r²SCAN+U run on CsFe2F7 (P4/mmm) finished: mean atomic volume = 15.8 Å³ per atom
DFT-r2SCAN run on CoZnAl2 (P21/c), no spin finished: mean atomic volume = 15.1 Å³ per atom